Calculated properties

At the r2SCAN meta-GGA level, LuPa3N4 (P4/nmm) shows a crystallographic density D$_x$ of 13.05 g/cm³, an E$_{hull}$ (compound itself excluded from the hull) of 23 meV per atom, a cohesive energy per atom of 7.16 eV per atom and a total DOS at the Fermi energy of 0.55 per eV per atom.

At the r2SCAN+rVV10 level, orthorhombic TlCuS (No. 63) shows a magnetization M of 0.00 μB per atom.

At the r2SCAN+rVV10 level, monoclinic Li$_2$BaBi$_4$O$_{12}$ (No. 12) shows an E$_f$ of -1.45 eV per atom.

According to G0W0 with the Bethe-Salpeter equation (from r2SCAN), monoclinic Li$_2$Mg$_5$In$_2$O$_9$ (No. 12) (remark: estimated for the indirect exciton, with the direct one at 5.38 eV) has a calculated optical bandgap at the G0W0/BSE level of 5.28 eV.

At the r2SCAN meta-GGA level, a neutral missing selenium atom in tetragonal BePdSe$_2$ (No. 131) (Se-rich) shows an E$_{form}$ of 3.13 eV.

At the r2SCAN+rVV10 level, the (0001) surface of La2RuIr5 (P-3m1) shows an E$_{vac}$ − E$_F$ of 2.72 eV.

At the r2SCAN+U level, Li3Mg5Ti14Si2O32 (P1) shows a magnetization M of 0.00 μB per atom.

According to r2SCAN meta-GGA, a (110)-oriented orthorhombic WAlSi surface (No. 43) has a surface energy of 2.27 J/m^2.